First-principles data

Compound; Case; Functional; Remark; Result
bare rutile SnO2(110); ordered monolayer of the amine C4H11N (R-NH2 → RNH2*, R = butyl); optB88-vdW on rev-vdW-DF2 geometries; "not checked against measurements; sensitive to the slab's thickness; a small difference, which magnifies errors"; differential reaction energy per molecule from 2.33 to 3.11 molecules/nm² (negative = favorable) -2.0 eV
clean Al(111); ordered monolayer of the phosphonic acid C8H19O3P (R-PO(OH)2 → RPO3* + H2, R = octyl); rev-vdW-DF2; "not checked against measurements; a thicker slab binds a little more weakly; a small difference, which magnifies errors"; differential reaction energy per molecule from 3.63 to 4.15 molecules/nm² (negative = favorable) -3.9 eV
pristine (0001) surface of hexagonal La2O3; ordered monolayer of the thiol C4H10S (R-SH → RS* + H*, R = butyl, H* on a surface anion); rev-vdW-DF2; "not checked against measurements; a small difference, which magnifies errors; at one density or more, includes a rearrangement of the surface"; "differential reaction energy per molecule from 2.99 to 3.74 molecules/nm² (negative = favorable) -2.7 eV; differential reaction energy per molecule from 3.74 to 4.99 molecules/nm² (negative = favorable) 0.2 eV"
clean (100) facet of MgO; ordered monolayer of the thiol C18H38S (R-SH → RS* + H*, R = octadecyl, H* on a surface anion); optB88-vdW on rev-vdW-DF2 geometries; "not checked against measurements; a small difference, which magnifies errors; at one density or more, protons moved, so the layer isn't quite the equation's product"; "differential reaction energy per molecule from 3.25 to 3.79 molecules/nm² (negative = favorable) -2.6 eV; differential reaction energy per molecule from 3.79 to 4.55 molecules/nm² (negative = favorable) -3.0 eV"
clean wz-ZnO(10-10) surface; ordered monolayer of the phosphonic acid C2H7O3P (R-PO(OH)2 → RPO3H* + H*, R = ethyl, H* on a surface anion); optB88-vdW on rev-vdW-DF2 geometries; "not checked against measurements; a small difference, which magnifies errors; at one density or more, protons moved, so the layer isn't quite the equation's product"; differential reaction energy per molecule from 2.39 to 2.98 molecules/nm² (negative = favorable) -3.6 eV
clean Au(111); ordered monolayer of the thiol C6H5F9S (R-SH → RS* + ½ H2, R = 1H,1H,2H,2H-perfluorohexyl); rev-vdW-DF2; "not checked against measurements; without the metal adatoms that real thiolates bind; without the herringbone reconstruction; a small difference, which magnifies errors"; "differential reaction energy per molecule from 2.29 to 2.75 molecules/nm² (negative = favorable) -0.7 eV; differential reaction energy per molecule from 2.75 to 3.43 molecules/nm² (negative = favorable) -1.1 eV"
clean Pd(111); ordered monolayer of the amine C6H7N (R-NH2 → RNH2*, R = phenyl); BEEF-vdW on rev-vdW-DF2 geometries; "not checked against measurements; r2SCAN+rVV10's magnetism here may be an artefact; a small difference, which magnifies errors; at one density or more, not every molecule is bonded to the surface"; differential reaction energy per molecule from 3.81 to 4.36 molecules/nm² (negative = favorable) -0.7 eV
OH-terminated 4H-SiC(0001), one OH per outermost Si atom; ordered monolayer of the aminosilane C15H36N2Si (O-H* + R-SiMe2(NMe2) → O-SiMe2R* + HNMe2, R = 11-aminoundecyl); optB88-vdW on rev-vdW-DF2 geometries; "not checked against measurements; on the hexagonally stacked one of this polytype's two terraces; a small difference, which magnifies errors"; "differential reaction energy per molecule from 2.04 to 2.44 molecules/nm² (negative = favorable) -0.1 eV; differential reaction energy per molecule from 2.44 to 3.05 molecules/nm² (negative = favorable) -1.8 eV"